Calculated properties

cadmium(II) bromide (R-3m, rhombohedral), 2D sheet, 3 ML | rVV10 | electron affinity 4.70 eV
Te2As2S (R-3m, rhombohedral), 2D sheet, 1-layer-thick film | r²SCAN+rVV10 | electron affinity 3.88 eV
In2AlN3 (P-3m1, trigonal), (11-20) face, 6.3 Å thin film | HISS | electron affinity 4.92 eV
CuC3NH4I, point defect N(C)^0 (next to 1 H) in a sheet, 40-site supercell | r²SCAN+rVV10 (remark: doubtful) | electron affinity 3.31 eV